DFT results

We ran the learned potential PET-MAD, at its own relaxed structure and not DFT's on K2Cu15Sn2 (P-3) and found that its MLIP-relaxed volume is 18.87 Å3/atom, its MLFF-predicted E$_{form}$ after MLFF relaxation is 0.066 eV/atom and its energy relative to competing phases from a machine-learning potential at its own optimized geometries is 148 meV/atom.
When BeCoB (#62) is calculated with the learned potential PET-OMATPES, at its own relaxed structure and not DFT's, the MLIP-relaxed volume is 7.44 Å3/atom, the MLFF-predicted E$_{form}$ after MLFF relaxation is -0.253 eV/atom and the energy relative to competing phases from a machine-learning potential at its own optimized geometries is 20 meV/atom.
We ran the learned potential PET-OMATPES, at its own relaxed structure and not DFT's on V$_2$PbO$_7$ (#5) and found that its MLIP-relaxed volume is 15.33 Å3/atom, its MLFF-predicted E$_{form}$ after MLFF relaxation is -1.944 eV/atom and its energy relative to competing phases from a machine-learning potential at its own optimized geometries is 74 meV/atom.
When Mn$_4$Cs$_3$F$_{17}$ (#99) is calculated with the learned potential PET-OMATPES, at its own relaxed structure and not DFT's, the MLIP-relaxed volume is 20.56 Å3/atom, the MLFF-predicted E$_{form}$ after MLFF relaxation is -2.822 eV/atom and the energy relative to competing phases from a machine-learning potential at its own optimized geometries is 111 meV/atom.